Simulation summary

1. 6-layer MoS2 in AbA CaC BcB CaC AbA BcB stacking, sites lettered from the bottom, anions in capitals: rev-vdW-DF2 with spin-orbit coupling (remark: not checked against measurements) layer 6 contribution to the VBM (layers counted from the bottom) 16 %, EC − E_vac,top at 0.56 of the Γ→K path -4.749 eV, contribution of layer 1 from the bottom to the conduction band minimum 5 %, contribution of layer 2 from the bottom to the conduction band minimum 21 %, contribution of layer 3 from the bottom to the conduction band minimum 42 %, contribution of layer 4 from the bottom to the conduction band minimum 24 %
2. Langmuir–Hinshelwood step MoF6* + B* → MoF5* + BF* on the (110) surface of Mo precovered with 23.2 B per nm², 1.12 nm² cell: harmonic transition-state theory on r2SCAN+rVV10//rev-vdW-DF2 (remark: the same calculation in rev-vdW-DF2 missed its lab check on clean surfaces' barriers; a ligand has nearly left the adsorbed molecule; the path's real top is probably higher; only an estimate, as no saddle converged) log10 of the backward rate constant in site⁻¹ s⁻¹ at 300 °C and unit coverages -1.9
3. wurtzite AlN, complex formed by a substitutional boron impurity at the aluminum site and a substitutional yttrium impurity at the aluminum site (B_Al–Y_Al), charge -1, spin 1/2, about Cs symmetry: r2SCAN on HSE06 geometries spin population summed over all Al atoms 0.27 electrons, spin population summed over all B atoms 0.43 electrons, spin population summed over all N atoms 0.28 electrons, spin population summed over all Y atoms 0.03 electrons
4. reaction Al(CH3CH(CH2)CH3)(iPr-amd)* → Al(CH3CH(CH2)CH3)* + iPr-amd* on Al/Cu-terminated θ-CuAl2(101), iPr-amd: N,N'-diisopropylacetamidinate: harmonic transition-state theory on r2SCAN+rVV10//rev-vdW-DF2 (remark: the same calculation in rev-vdW-DF2 missed its lab check on barriers; the barrier may be too low, as DFT didn't follow the whole path) decadic logarithm of the forward rate coefficient in s⁻¹ at 200 °C -0.9, decadic logarithm of the forward rate coefficient in s⁻¹ at 300 °C 1.5, decadic logarithm of the forward rate coefficient in s⁻¹ at 400 °C 3.2, log10 of the backward rate constant in site⁻¹ s⁻¹ at 300 °C and unit coverages 4.0
5. amorphous Ga-Zn mixed oxide with a molar Ga-to-Zn ratio of 5:1, mean spectrum of 8 random O atoms, defect-free, quenched sample 5, 1 eV broadening, energy scale calibrated to ZnO's measured peak: r2SCAN with half a core hole (remark: not checked against measurements; a learned potential made the glass) cross-section at the top of the only O K-edge NEXAFS peak 1.07 Mb
6. corundum (Al2O3), complex formed by a substitutional hafnium impurity at the aluminum site and a substitutional zinc impurity at the aluminum site (Hf_Al–Zn_Al), charge -1, spin 1/2, about C1 symmetry, nucleus: Al with 6 O at 1.81 to 2.00 Å, 3.27 Å from the atom with the most spin: r2SCAN on HSE06 geometries (remark: the isotropic part lacks core polarization) ²⁷Al isotropic hyperfine coupling constant 11.6 MHz, ²⁷Al dipolar hyperfine coupling b (A∥ = a_iso + 2b) 0.69 MHz
7. diamond cubic Si (Fd-3m), C on Si's site next to interstitial Fe, net spin 3 μB at charge +1 and 2 μB at charge 0, in a metastable form at charge 0: DFT-r2SCAN (remark: the pair isn't bound at some charges; such values missed their lab check) reorganization energy in charge state +1, from the optimized geometry of charge state 0 0.11 eV, SHR in charge state +1, from the geometry of charge state 0 5.1, effective harmonic phonon energy of the q = +1 potential energy curve in the +1/0 configuration coordinate diagram 22 meV, reorganization energy in charge state 0, from the optimized geometry of charge state +1 0.09 eV, SHR in charge state 0, from the geometry of charge state +1 4.2, effective harmonic phonon energy of the q = 0 potential energy curve in the +1/0 configuration coordinate diagram 22 meV
8. Ge–O bond cleavage in the germanium silicate cluster model GeF3–OSi(OH)3 by aqueous H2O2 with the reagent's O–O bond left intact, 3 further explicit waters, etchant at 1 mol/L, associative path: r2SCAN-D4/SMD//B3LYP-D4 (remark: this method missed its lab check) Gibbs free energy of the reactant complex relative to the separated reactants at 25 °C 10.2 kJ/mol, free energy of intermediate 1 (adduct) at 25 °C with respect to the separated reactants -32.2 kJ/mol, G_rel(TS2) at 25 °C (Ge–O bond making, isolated reactants = 0) -17.2 kJ/mol, G_rel of intermediate 2 (adduct, 25 °C, reference: reactants at infinite separation) -48.3 kJ/mol, ΔG(separated reactants → TS3) at 25 °C with 2 H transfers in TS3 -30.9 kJ/mol, G_rel of the 3rd intermediate (adduct, T = 25 °C, zero at isolated reactants) -36.7 kJ/mol
9. gaseous CMe2, name: dimethylcarbon: binary-encounter-Bethe (BEB) theory on Hartree-Fock orbitals with an ωB97M-V threshold (remark: this method missed its lab check; a ground state's spin is unsure) peak electron-impact total ionization cross section (TICS) 8.12 Å²
10. gaseous HOI, name: hypoiodous acid: binary-encounter-Bethe (BEB) theory on G0W0 levels//ωB97X-D3(BJ) (remark: this method missed its lab check) peak electron-impact total ionization cross section (TICS) 7.12 Å²
11. Au atom inserted into amorphous HfSiO4, charge +3, Fermi level at mid-gap, mean over cells' lowest sites: r2SCAN+rVV10 on r2SCAN geometries (remark: not checked against measurements; a learned potential made the glass) solution energy referenced to bulk Au 5.72 eV, insertion energy relative to an isolated Au atom 1.90 eV
12. the reaction Si3H8* → SiH3SiH2SiH2* + H* on Si-terminated IrSi(011) (axes b < a < c) precovered with 5.1 F per nm², 1.57 nm² cell: rev-vdW-DF2 (remark: this method missed its lab check on clean surfaces' barriers; an adsorbed state may be short-lived; it may split as it lands) energy barrier for the surface reaction from the adsorbed initial state 0.17 eV
13. hydroxylated monoclinic HfO2(-111), with 2.3 terminal OH and 2.3 bridging OH per nm², band of the bend of OH bonded to Hf (one mode per cell) at the reacting site before the step O-H* + AlEt3 → O-AlEt2* + C2H6, 1.3 nm² cell: r2SCAN+rVV10 (remark: not checked against measurements) out-of-plane IR intensity per cell 27 km/mol
14. p(2×2) buckled-dimer model of the bare Si0.5Ge0.5(100) surface, one impact of a neutral 50 eV Ar atom, incident at 75° from the normal, on a line that passes 1.37 Å from Ge 1.4 Å below the top and 1.78 Å from Si 0.9 Å below the top, slab at 0 K, depths below the host's highest atom, negative above it: r2SCAN molecular dynamics (remark: one trajectory, not a mean) depth of the incident particle at 201.9 fs -2.38 Å
15. bare GaAs(110), surface As atom (bonded to 3 Ga, and to B of the adsorbate; 0.3 Å below the adsorbate-free surface's top heavy atom) beside intact adsorbed BCl3, coverage 0.74 per nm²: HSE06 ΔSCF on r2SCAN+rVV10 geometries (remark: its lab check passed, but had no case like this) As 3d5/2 BE shift from the substrate signal 0.50 eV
16. bare Ru(10-10), recoil ejection of Ru from the surface, kick along the outward normal to the Ru atom, which has 10 Ru-Ru bonds to the surface and lies 0.68 Å below the highest atom, 0.92 nm² cell at 0 K, one trajectory after a recoil of 8.884 eV: r2SCAN molecular dynamics local magnetic moment in the atomic spheres of the Ru at 109.38 fs 3.00 μB, local magnetic moment in the atomic spheres of the Ru at 139.52 fs 3.09 μB, local magnetic moment in the atomic spheres of the Ru at 175.38 fs 3.17 μB, local magnetic moment in the atomic spheres of the Ru at 223.38 fs 3.24 μB